Calculated properties

| Compound | Symmetry | Method | Total magnetic moment per atom [μ_B/atom] |
|---|---|---|---|
| cubic MnAu₂Ga | Fm3̄m, #225 | r²SCAN+SOC | 1.1 |